DFT results

When Ru-for-Cu substitution at the (211) twin boundary in θ-CuAl2 (boundary loaded with 1.36 solute atoms per nm²) is calculated with DFT-r2SCAN (remark: may include another fault beside the boundary), the shortest Ru-Al distance is 2.45 Å, the shortest Ru-Cu distance is 2.52 Å, the Bader charge of the Ru solute is -4.39 e and the expansion normal to the boundary, relative to the clean one is 0.03 Å.

When Ru2Al3 in I4/mmm, tetragonal (Os2Al3-type crystal, [010] shear loading on (001), cell otherwise free to relax) is calculated with DFT-r2SCAN, the shortest Ru-Al distance (among the unstrained crystal's neighbours, at the highest stress) is 2.45 Å, the longest Ru-Al distance (among the unstrained crystal's neighbours, at the highest stress) is 3.10 Å, the shortest Ru-Ru distance (among the unstrained crystal's neighbours, at the highest stress) is 3.39 Å, the longest Ru-Ru distance (among the unstrained crystal's neighbours, at the highest stress) is 3.39 Å, the shortest Al-Al distance (among the unstrained crystal's neighbours, at the highest stress) is 2.6 Å and the longest Al-Al distance (among the unstrained crystal's neighbours, at the highest stress) is 3.20 Å.